With DFT-r2SCAN, we obtain for Ge2SiO6 (space group Ibam) a mass density of 3.30 g/cc, a signed distance to the hull of all other phases (positive above) of 76 meV atom⁻¹ and a cohesive energy per atom of 5.42 eV atom⁻¹.
With r2SCAN+rVV10, we obtain for MgRh₆SiP₃ (space group No. 187) a mass density of 8.43 g/cc, a signed distance to the hull of all other phases (positive above) of -10 meV atom⁻¹, a cohesive energy per atom of 5.60 eV atom⁻¹ and a density of states at the Fermi energy of 0.41 per eV per atom.
With DFT-r2SCAN, we obtain for SrMg₈Zn₄ (space group No. 139) a mass density of 3.35 g/cc, a signed distance to the hull of all other phases (positive above) of 5 meV atom⁻¹, a cohesive energy per atom of 1.76 eV atom⁻¹ and a density of states at the Fermi energy of 0.34 per eV per atom.
With HSEsol, we obtain for Cu₇AuIn₈Te₁₆ (space group No. 82) a mass density of 6.28 g/cc and a signed distance to the hull of all other phases (positive above) of 0 meV atom⁻¹.